r2SCAN+rVV10 gives PbSn3O8 (Pmn21) a signed distance to the hull of all other phases (positive above) of 11 meV/atom. r2SCAN+rVV10 predicts that monoclinic YMoI₄Br₂ (#5) has a signed distance to the hull of all other phases (positive above) of 80 meV/atom. optB86b-vdW gives orthorhombic TlAgS (thallium silver sulfide) (#62) a signed distance to the hull of all other phases (positive above) of 8 meV/atom. r2SCAN predicts that AsSeS (P3121) has a signed distance to the hull of all other phases (positive above) of 32 meV/atom. r2SCAN predicts that orthorhombic Co₂FeInSe₄ (cobalt iron indium selenide) (#24) has a signed distance to the hull of all other phases (positive above) of 92 meV/atom and an electronic DOS g(EF) of 0.46 per eV per atom. r2SCAN predicts that LiMnAs (Fddd) has a signed distance to the hull of all other phases (positive above) of 23 meV/atom. r2SCAN+D4 gives triclinic Si₂H₅Cl₃ (#1) a signed distance to the hull of all other phases (positive above) of 1 meV/atom. r2SCAN+rVV10 gives monoclinic HgB₂O₃F₂ (#8) a signed distance to the hull of all other phases (positive above) of 2 meV/atom. PBE predicts that CuS (Fm-3m) has a signed distance to the hull of all other phases (positive above) of 124 meV/atom. r2SCAN+D4 gives triclinic As₃PTeS₄ (#2) a signed distance to the hull of all other phases (positive above) of 76 meV/atom. r2SCAN+U+rVV10 gives monoclinic ZrMoBr₂Cl₆ (#3) a signed distance to the hull of all other phases (positive above) of 69 meV/atom. r2SCAN+rVV10 predicts that tetragonal CsLa₂I₅ (cesium lanthanum iodide) (#140) has a signed distance to the hull of all other phases (positive above) of 26 meV/atom.